Calculated properties

According to DFT (PBE), MnSn2 [I4/mcm] has a lowest zone-center optical phonon frequency (negative if imaginary) of 87.84 cm⁻¹.
According to rVV10, Ga2B2N3As [Pmm2] has a lowest zone-center optical phonon frequency (negative if imaginary) of -90.99 cm⁻¹.
According to DFT (PBEsol), CuAu-ordered InGaSb2 [P-4m2] has a lowest zone-center optical phonon frequency (negative if imaginary) of 41.44 cm⁻¹.
At the PET-MAD-S 1.6 (machine-learned potential) level, GaCuSeTe [I2₁2₁2₁, #24] (+3% (001) biaxial strain, out-of-plane dimension fixed) shows a lowest zone-center optical phonon frequency (negative if imaginary) of 60.41 cm⁻¹.
At the DFT (PBE) level, NaCrP2S7 [C2] shows a lowest zone-center optical phonon frequency (negative if imaginary) of 29.42 cm⁻¹.
According to MACE-MPA-0 (machine-learned potential), L12 InAg₃ (uniaxial strain ∥ [001]: +2%) has a lowest zone-center optical phonon frequency (negative if imaginary) of 77.72 cm⁻¹.
According to GFN1-xTB (tight binding), SnGeSi4N8 [Pm] has a lowest zone-center optical phonon frequency (negative if imaginary) of 90.63 cm⁻¹.
At the PBE+D3(BJ) level, Ga₂TeSe [P3̄m1, #164] (uniaxial strain ∥ [0001]: -3.6%) shows a lowest zone-center optical phonon frequency (negative if imaginary) of 25.55 cm⁻¹.
According to DFT (PBE), WO3 [Pm-3m] (-1.2% uniaxial strain along [111]) (remark: doubtful) has a lowest zone-center optical phonon frequency (negative if imaginary) of -308.2 cm⁻¹.
At the r²SCAN+SOC level, a freestanding sheet of TiTe₂ (titanium ditelluride) shows a lowest zone-center optical phonon frequency (negative if imaginary) of 97.65 cm⁻¹.
According to SevenNet-l3i5 (machine-learned potential), GaIn₂AlO₆ [R3, #146] has a lowest zone-center optical phonon frequency (negative if imaginary) of 136.6 cm⁻¹.
According to MACE-MPA-0 (machine-learned potential), VLi₂Se₂ [P4̄m2, #115] has a lowest zone-center optical phonon frequency (negative if imaginary) of 87.75 cm⁻¹.
At the PET-OMAD-S (machine-learned potential) level, GaInScN₃ [P3̄m1, #164] shows a lowest zone-center optical phonon frequency (negative if imaginary) of 71.80 cm⁻¹.
At the DFT (PBE) level, SnTiSr₂O₆ [I4/m, #87] shows a lowest zone-center optical phonon frequency (negative if imaginary) of -47.10 cm⁻¹, an average electronic part of the relative permittivity of 5.000, a directionally averaged long-wavelength refractive index of 2.236 and a signed birefringence (n_ε − n_ω) of 0.018.
According to r2SCAN meta-GGA, B1 silver bromide (-0.5% (111) biaxial strain) has a lowest zone-center optical phonon frequency (negative if imaginary) of 82.61 cm⁻¹.
At the GFN1-xTB (tight binding) level, ZrGeSi₄N₈ [Pm, #6] shows a lowest zone-center optical phonon frequency (negative if imaginary) of 74.91 cm⁻¹.